amorphous InGaZnO4 of low density (4.75 g/cm³), Ga atom (bonded to 4 O; 2.75 Å from the defect) at an O vacancy (charge +2; the missing O was bonded to 1 In, 1 Ga and 1 Zn; nearest metals In at 2.3 Å, Zn at 2.4 Å, Ga at 2.7 Å, Zn at 2.9 Å and Zn at 3.5 Å) / LAK on r2SCAN geometries (remark: such values missed their lab check; a learned potential made the glass; includes a lasting rearrangement of the glass) / C_Q (e²qQ/h) of ⁷¹Ga 21.7 MHz